According to MACE-MPA-0 (machine-learned potential), Hf$_3$RuRh$_2$ [P4/mmm] has a bulk modulus of 169 GPa.